r²SCAN+rVV10//rev-vdW-DF2 gives atomic N on NbSi2(10-12), Si termination, precovered by 5.9 N per nm² (A = 1.53 nm²) (remark: the same calculation in rev-vdW-DF2 missed its lab check on clean surfaces; the surface itself rearranges; the layer rearranges into a lower form than its reference) an energy of formation from NH3(g) and H2(g) of 0.21 eV and a shift in adsorption energy vs. the clean surface (positive if weaker) of 0.48 eV.

LAK ΔSCF on r²SCAN geometries gives an O atom (neighbours Ga at 1.83 Å (which has 4 O), Zn at 2.03 Å (4 O), In at 2.10 Å (6 O)) in amorphous In-Ga-Zn oxide (In:Ga:Zn = 1:3:6) (defect-free, quenched sample 7) (remark: not checked against measurements; a learned potential made the glass) a core-electron binding energy shift ΔCEBE of O 1s from the O mean in the defect-free film of -0.32 eV.

ωB97M(2) with measured sublimation enthalpies predicts that the reaction NiCp2(g) + 5 N2H4(g) → Ni(s) + 10 HCN(g) + 10 H2(g) (remark: the same calculation in ωB97M-V missed its lab check) has a ΔHr at 298 K of 6.45 eV.

r²SCAN predicts that N_O + H near the interface of amorphous HfO2 on amorphous InGa3Zn2O8 (2.3 Å into the a-InGa3Zn2O8 from interface 1) (remark: one site in one model; includes a wider rearrangement of the stack; not checked against measurements) has an energy to release H to an interstitial site 4.9 Å into amorphous InGa3Zn2O8, Fermi level at the CBM of amorphous InGa3Zn2O8 of 1.32 eV.

PBEsol on r²SCAN geometries gives hafnium incorporated on the palladium sublattice in dipalladium silicide (Pd2Si) [P-62m] (most favorable crystallographically distinct site) (remark: not checked against measurements; the whole cell distorts, so it may depend on the cell's size) a heat of solution of hafnium (references: bulk Hf and bulk Pd) of -0.12 eV.

r²SCAN predicts that the fluorine-tin pair (F_O–Sn_Si) in alpha-quartz silicon(IV) oxide [P3_221] (spin state with total moment 1 μB for defect charge 0 and 0 μB for defect charge -1, metastable form of the defect at charge 0) (remark: it has rearranged away from the named sites; such energies were too low in their lab check) has a vertical optical emission energy, conduction band to defect, charge 0 before capture of 1.70 eV, a vertical optical ionization energy, electron to the conduction band, initial charge state -1 of 4.52 eV, an Eem^vert (h⁺ capture, initial q = -1) of 2.09 eV and a vertical photoionization energy for hole emission from charge state 0 of 4.91 eV.

GGA-PBEsol predicts that a self-supporting film (orientation (110), thickness 1.84 nm) of cobalt metal (Co) [Fm-3m] (15-layer slab) (remark: a lower magnetic state may have been missed) has an electronic density of states at the Fermi energy, N(EF) of 1.16 states/(eV atom).

PW6B95-D3(BJ)//ωB97X-D3(BJ) predicts that the protonolysis reaction AlH(C2H5)2(g) + H2(g) → AlH2(C2H5)(g) + C2H6(g) (remark: the same calculation in ωB97M-V missed its lab check on activation energies) has an enthalpy barrier at 298 K with respect to the free reactants on the singlet potential energy surface of 96.9 kJ/mol.